At the PBE0-D3(BJ)/SMD//B3LYP-D4 level, Si–O bond cleavage in Si(OH)₂F-OSiH₃ (SiO₂ cluster model) by HF with H₃PO₄ in aqueous solution (3 extra explicit H2O, [preassociated etchant] = 1 M, associative mechanism) (remark: this method missed its lab check) shows a Gibbs free energy of the product complex relative to the separated reactants at 25 °C of 13.3 kJ/mol.

According to r2SCAN on HSE06 geometries, C on O's site in hexagonal La2O3 in P-3m1 (charge 0, spin 1, on the O site with 6 La at a mean 2.73 Å, about C2h symmetry, nucleus: La with 6 O at 2.34 to 2.76 Å and 1 C at 2.79 Å, 2.79 Å from the atom with the most spin, mean of 4 alike) has a ∫(ρ↑ − ρ↓) dV over the atom's Voronoi cell of 0.043 electrons.

At the rev-vdW-DF2 level, atomic Al adsorbed on Al-terminated θ-CuAl2(001) precovered with 8.2 F per nm² (1.83 nm² cell) (remark: this method missed its lab check on clean surfaces; the surface itself rearranges; may include a further rebuilding of the surface) shows an E_form relative to bulk Al of 0.47 eV.

At the r2SCAN level, an additional F atom in a-W₄N (in one cell, at the highest saddle of the easiest endless path, with nearby atoms W 2.03, W 2.11, W 2.12, W 2.58 Å away, without zero-point energy) (remark: not checked against measurements; a cell of the glass isn't fully settled; the settled glass's own saddles weren't calculated, which makes the barrier unsure; for H in metallic glasses such barriers are mostly above the measured ones; a learned potential made the glass) shows a permeation activation energy EP per atom with respect to F₂ gas of -0.10 eV and an Ea,diff of 2.61 eV.

At the r2SCAN + T-matrix and Boltzmann transport level, C on O's site in rutile GeO2 in P42/mnm (charge -1, 1 unpaired electron, no free-carrier scattering, 1e20 defects/cm³) (remark: this method missed its lab check on dopants that give free carriers; the defect's scattering is probably a little low; leaves out scattering by the defect's spin or reorientation) shows a mean phonon-defect scattering rate τ⁻¹ at a frequency of 1.5 THz of 0.091 ns⁻¹, a mean phonon-defect scattering rate τ⁻¹ at a frequency of 2 THz of 0.27 ns⁻¹, a mean phonon-defect scattering rate τ⁻¹ at a frequency of 3 THz of 1.5 ns⁻¹, a mean phonon-defect scattering rate τ⁻¹ at a frequency of 4 THz of 10 ns⁻¹, a mean phonon-defect scattering rate τ⁻¹ at a frequency of 6 THz of 50 ns⁻¹ and a mean phonon-defect scattering rate τ⁻¹ at a frequency of 8 THz of 32 ns⁻¹.

According to HSE06+D3(BJ), an O vacancy near the interface of amorphous HfO2 on monolayer MoS2 (5.0 Å into the amorphous HfO2 from interface 2, at a site bonded to 3 Hf) (remark: one site in one model; this method missed its lab check) has a Fermi-contact term A_iso for Hf-177, atom of highest spin density, q = +1 of 182.2 MHz.

According to r2SCAN+rVV10, 4H-SiC(112̄0) dosed from the pristine state to 7.5 adsorbed HCl per nm² (A = 1.07 nm² per surface cell) (remark: from a provisional projection) has a bond-averaged Cl-Si ICOHP for added Cl atoms with Si coordination number 1 of -7.39 eV and a mean Cl-Si bond order (ICOBI) for added Cl bonded to 1 Si of 0.86.

At the PBE0-D3(BJ) on r2SCAN+rVV10 geometries level, the reaction Sn-O + CH3OH → Sn-OCH3 + H-O of one molecule with one Sn-O bond in SnO₂ (amorphous) (one site chosen for a low-lying TS, d(Sn–O) = 1.92 Å, ∠Sn–O–Sn = 140°, 6 O on the attacked Sn, 2 Sn on the leaving O) (remark: not checked against measurements; a learned potential made the glass; other bonds change too; the search is unsure in glasses with a metal) shows a relative energy ΔE of the reactant complex (free gas + empty glass = 0) of 0.45 eV.

According to r2SCAN molecular dynamics, the recoil ejection of W from the surface of bare WC(0001), ending in W (outermost surface W, 3-fold coordinated to C, one run after a 13.21 eV kick straight out along the normal, lateral cell area 0.88 nm², 0 K) has an upward displacement of the W atom at 173.84 fs of 3.52 Å, an upward displacement of the W atom at 231.03 fs of 4.02 Å and an upward displacement of the W atom at 303.81 fs of 4.52 Å.

At the ωB97X-D3(BJ) level, the transition state of the gas-phase ligand exchange MoCp2Cl2 + AlH3 → MoHCpCl2 + AlH2Cp (step 2 of the 2-step path with 2S+1 = 1) shows an Al-C bond distance (bond that forms during the reaction) of 2.04 Å and an aluminum-carbon bond order from Mayer analysis for the bond that the reaction forms of 1.29.

At the r2SCAN+rVV10 level, the etch step H(g) → H (on the site's neighbour Ge), with the surface's Ge-Ge parted (the first reaction of H• near the Ge-Ge back bond of (*Ge)(*Si)(*SiF)GeF) on Si₀.₅Ge₀.₅(100)-(2×1):F (one F per dimer atom) (near the site: one Ge that starts bonded to Si at 2.37, Ge at 2.43, Ge at 2.45 and Ge at 2.45 Å, 1.22 nm² cell) (remark: not checked against measurements; one random arrangement of the alloy) shows a product energy relative to the separated reactants of -1.09 eV.

At the G0W0@ωB97X-D3(BJ)//ωB97X-D3(BJ) level, gaseous Rh(hfac)(CO)2 (name: dicarbonyl(hexafluoroacetylacetonato)rhodium) (remark: not checked against measurements) shows an ionisation energy of occupied level 7, counted from the highest, degenerate levels grouped of 12.7 eV, an ionisation energy of occupied level 8, counted from the highest, degenerate levels grouped of 14.4 eV, an ionisation energy of occupied level 9, counted from the highest, degenerate levels grouped of 14.9 eV, an ionisation energy of occupied level 10, counted from the highest, degenerate levels grouped of 15.0 eV, an ionisation energy of occupied level 11, counted from the highest, degenerate levels grouped of 15.5 eV and an ionisation energy of occupied level 12, counted from the highest, degenerate levels grouped of 15.6 eV.